Calculated properties

Task: estimate the MACE-MPA-0 (machine-learned potential) result for orthorhombic CuIn<sub>4</sub> in Ccce.
Answer: enthalpy of formation 0.01 eV atom⁻¹

Q: What does LDA give for Ru2Pd2Si3Ge in Pm (remark: doubtful: it includes the strain energy of another functional's geometry)?
A: The enthalpy of formation is -0.59 eV atom⁻¹.